Computed values

| Formula | System | Theory | Remark | Activation barrier relative to the adsorbed state [eV] |
|---|---|---|---|---|
| amorphous SiO2 with 4.1 OH per nm² | etch step (*O)2SiF2 + HF(g) → (*O)SiF3 + *OH (HF breaking the Si-O back bond), at a site where one Si atom starts bonded to F at 1.58, F at 1.58, O at 1.59, O at 1.61 Å, 1.45 nm² cell | rev-vdW-DF2//r²SCAN+rVV10 | r2SCAN+rVV10 missed its lab check on barriers; one patch of a glass that a learned potential made; one site of one small amorphous model; the surface is metastable, as it has a lower form | 1.04 |